{"formula": "CrCl2", "sg": "Pnnm", "case": "double counting: following, kelvin: 600", "xc": "PBEsol+DMFT at 600 K", "magnetic ions' share of the states at the poorer edge of the gap by DMFT, taken as 0 if there is no gap or a wide band sets it [%]": 77, "mean lasting moment of the Cr atoms by DMFT [μB]": 3.9}